First-principles data

[RPBE//r²SCAN+rVV10] Cl-passivated Ge(001)-(2×1), neutral N atom on Ge's site, 1.28 nm² surface cell (remark: r2SCAN+rVV10 missed its lab check): segregation energy from the ninth to the top atomic layer, negative if favourable = 0.73 eV, E(layer 3, under a dimer row) − E(layer 9) = -0.35 eV, energy change on moving the atom from the ninth to the fourth layer, beneath a dimer row = -0.26 eV, ΔE(9→6), negative when favorable = -0.04 eV, segregation energy from the ninth atomic layer to the top atomic layer, with that site's Cl released to the gas as ½ Cl2, negative if favourable = -0.10 eV
[r²SCAN+rVV10] clean Ge(001)-(2×1) surface, εxx = εyy = −3.0%, neutral Pb atom on Ge's site, 1.20 nm² surface cell (remark: this method missed its lab check): segregation energy from the ninth to the top atomic layer, negative if favourable = -1.40 eV, ΔE_seg (L9 → L3, trough site between dimer rows), <0 favourable = -0.34 eV, ΔE(9→4) between dimer rows, negative when favorable = -0.20 eV, ΔE(9→6), negative when favorable = -0.06 eV
[r²SCAN+rVV10] clean Si(001)-2×1, strained by +1.5% in its plane, neutral Te atom on Si's site, 2.44 nm² cell (remark: this method missed its lab check; includes a rearrangement of the surface; may include the trapping of the dopant's carrier): segregation energy from the ninth to the top atomic layer, negative if favourable = -3.23 eV, energy change on moving the atom from the ninth to the fourth layer, beneath a dimer row = -1.71 eV